Task: estimate the r2SCAN meta-GGA result for amorphous Sc2O3 with one added Li atom (charge state q = +1, lowest-energy site per supercell, averaged over supercells) (remark: this method missed its lab check; a learned potential made the glass).
Answer: d_min(Li–X), X = any neighbouring atom 1.83 angstrom

Q: What does HSE06 hybrid DFT give for Pd_i diffusion in β-Ga2O3 (#12) (path: the lowest for long-range travel along one line, charge 0) (remark: not checked against measurements)?
A: The migration barrier E_m is 0.44 eV, the ΔV_m (> 0 if the migration barrier rises under compression) is -0.9 Å^3, the ∂E_m/∂ε_biax in the (001) plane, tensile strain positive is 14 meV/% and the strain derivative of the migration barrier for uniaxial stress along [100] (tensile strain positive) is -5 meV/%.

Q: What does LAK ΔSCF on r2SCAN geometries give for an O atom (neighbours In at 2.08 Å (which has 5 O), In at 2.12 Å (6 O), In at 2.14 Å (6 O)) in In2O3 in the amorphous phase (defect-free, melt-quenched sample 2) (remark: not checked against measurements; a learned potential made the glass)?
A: The O 1s core-level shift (CLS) from the mean O binding energy in the pristine film is -0.03 eV.

Q: What does LAK on r2SCAN geometries give for a Zn atom (bonded to 4 O; 2.68 Å from the defect) at an O vacancy holding two H (charge +2; as one H on metal and a hydroxyl; the missing O was bonded to 2 In and 1 Zn; nearest metals In at 2.0 Å, Zn at 2.5 Å, Zn at 2.8 Å, Zn at 3.7 Å and Ga at 4.0 Å) in low-density a-InGaZnO4 model with ρ = 4.75 g·cm⁻³ (remark: such values missed their lab check; a learned potential made the glass; includes a lasting rearrangement of the glass)?
A: The zinc-67 quadrupolar coupling C_Q is 28.2 MHz.